Calculations on WZn2SrN4 in I-42m, tetragonal with r²SCAN yield an elastic constant (C11) of 238 GPa, an elastic constant (C12) of 108 GPa, an elastic constant (C13) of 99.3 GPa, an elastic constant (C33) of 104 GPa, an elastic constant (C44) of 60.7 GPa and an elastic constant (C66) of 53.6 GPa.